DFT results

Crystal  Space group  Functional  Result
Ga4Cu6Y  P-6m2, No. 187  DFT (r2SCAN)  interband ε2 at 3 eV 10; interband ε2 at 5 eV 7.3
Sc5CSe5  C2/m  DFT (r2SCAN)  interband ε2 at 0.5 eV 3.3; interband ε2 at 0.75 eV 1.3; interband ε2 at 1 eV 0.60; interband ε2 at 1.25 eV 1.5; interband ε2 at 1.5 eV 1.3; interband ε2 at 2 eV 3.9
InMg4Sr  Pmma, No. 51  DFT (r2SCAN)  interband ε2 at 0.5 eV 25; interband ε2 at 0.75 eV 27; interband ε2 at 1 eV 38; interband ε2 at 1.25 eV 47; interband ε2 at 1.5 eV 49; interband ε2 at 2 eV 29
ScHfNb2C4  R3m  DFT (r2SCAN)  interband ε2 at 0.5 eV 37; interband ε2 at 0.75 eV 31; interband ε2 at 1 eV 20; interband ε2 at 1.25 eV 15; interband ε2 at 1.5 eV 15; interband ε2 at 2 eV 16